First-principles data

B1 HfN by r²SCAN => D(EF) with spin-orbit interaction 0.29 per eV per atom, SOC-corrected cohesive energy 7.28 eV atom⁻¹ [lab value: cohesive energy 371 kcal/mol]
BaAu₃In₃ (Pmmn) by r²SCAN => D(EF) with spin-orbit interaction 0.39 per eV per atom
Sn₅Te₇ (P-3m1) by r2SCAN+rVV10 => D(EF) with spin-orbit interaction 0.46 per eV per atom
YIr₃B₂ (P6/mmm) by r²SCAN => D(EF) with spin-orbit interaction 0.32 per eV per atom, SOC-corrected cohesive energy 6.67 eV atom⁻¹
CaCu₃Ir₄O₁₂ (Im-3) by r²SCAN => D(EF) with spin-orbit interaction 0.48 per eV per atom, SOC-corrected cohesive energy 4.77 eV atom⁻¹
Ru3Sn7 (Im-3m) by r²SCAN => D(EF) with spin-orbit interaction 0.40 per eV per atom
PaP₂ (P4/nmm) by r²SCAN => D(EF) with spin-orbit interaction 0.58 per eV per atom
Nb₃Te₄ (P6₃/m) by r2SCAN+rVV10 => D(EF) with spin-orbit interaction 0.48 per eV per atom
Hf2CuSb3 (P-4m2) by r²SCAN => D(EF) with spin-orbit interaction 0.55 per eV per atom
CsRb₃KHg (P2₁/m) by r²SCAN => D(EF) with spin-orbit interaction 0.67 per eV per atom
ZrTiTe4 (P2/m) by r2SCAN+rVV10 => D(EF) with spin-orbit interaction 0.37 per eV per atom
Ti₇TaC₈ (Fm-3m) by r²SCAN => D(EF) with spin-orbit interaction 0.17 per eV per atom, SOC-corrected cohesive energy 7.29 eV atom⁻¹
PdGe₂Te₄ (R-3m) by r2SCAN+rVV10 => D(EF) with spin-orbit interaction 0.45 per eV per atom
Mg₂Pt₅Ga (Pbam) by r²SCAN => D(EF) with spin-orbit interaction 0.39 per eV per atom
FeWTe₂ (P3m1) by r2SCAN+rVV10 => D(EF) with spin-orbit interaction 0.006 per eV per atom
V₃Te (Pm-3n) by r²SCAN => D(EF) with spin-orbit interaction 0.62 per eV per atom